r2SCAN meta-GGA run on orthorhombic K2SiAs2 (Ibam), substitutional Ga impurity at the Si site (GaSi), sublattice concentration 1/10 finished: lattice parameter a = 7.022 Å, cell length b = 13.33 Å, cell length c = 6.366 Å, average distance from the dopant site to its 4 nearest neighbors = 2.495 Å, ΔV/V (per-atom volumes) = 0.537 %
r2SCAN meta-GGA run on trigonal IrGe4 (P3121), substitutional Sc impurity at the Ir site (ScIr), 16.7% Sc-doped finished: lattice parameter a = 6.229 Å, cell length c = 8.066 Å, average distance from the dopant site to its 8 nearest neighbors = 2.804 Å, ΔV/V (per-atom volumes) = 2.882 %
DFT (PBEsol) run on TaNiAgAl (F-43m), Mn substituting for Ni, 1 in 8 finished: lattice parameter a = 6.187 Å, average distance from the dopant site to its 8 nearest neighbors = 2.675 Å, ΔV/V (per-atom volumes) = 0.019 %
r2SCAN meta-GGA run on orthorhombic Ca3FeN3 (Cmcm) finished: lattice parameter a = 8.560 Å, cell length b = 9.966 Å, cell length c = 4.991 Å, mass density = 3.402 g/cm³, mean NN distance = 2.047 Å, minimum atomic pair distance r_min = 1.800 Å
r2SCAN meta-GGA run on monoclinic CoS2Cl2 (C2/m), substitutional P impurity at the S site (PS) (3-fold site), sublattice concentration 1/12 finished: lattice parameter a = 5.860 Å, cell length b = 10.19 Å, cell length c = 7.444 Å, average distance from the dopant site to its 3 nearest neighbors = 2.136 Å, ΔV/V (per-atom volumes) = 0.455 %
r2SCAN meta-GGA run on tetragonal LaNiCuAl2 (P4/nmm) finished: lattice parameter a = 4.273 Å, cell length c = 9.960 Å, mass density = 5.755 g/cm³, mean NN distance = 2.623 Å, minimum atomic pair distance r_min = 2.444 Å
r2SCAN meta-GGA run on CaPtAs (I41md), Si substituting for As (site 1 of 3), 8.33% Si finished: lattice parameter a = 4.190 Å, cell length c = 43.87 Å, average distance from the dopant site to its 3 nearest neighbors = 2.310 Å, ΔV/V (per-atom volumes) = -0.356 %
HSE06 hybrid DFT run on monoclinic ZnTa2SO5 (Pm), dopants on mutually distant sites finished: lattice parameter a = 4.915 Å, cell length b = 9.819 Å, cell length c = 4.892 Å, minimum S–S separation = 5.369 Å